Calculated properties

tin–barium neutral-atom pair in isolation, lowest electronic state found, positive if the Ba end is positive; scalar-relativistic r2SCAN; dipole moment (0.35 Å apart) 6.40 D; dipole moment (0.4 Å apart) 2.21 D; dipole moment (0.45 Å apart) 0.23 D; dipole moment (0.5 Å apart) -0.66 D; dipole moment (0.6 Å apart) 1.61 D; dipole moment (0.7 Å apart) 0.55 D
antipolar orthorhombic (Pbca) HfO2 with Ce on 6.25% of the cation sites, clamped to the polar phase's (001) plane at -1% biaxial strain, in its own lowest orientation, one quasi-random Hf30Ce2O64 cell; HSE06 on r2SCAN+rVV10 geometries (remark: not checked against measurements); energy relative to the polar Pca21 film -16.8 meV per formula unit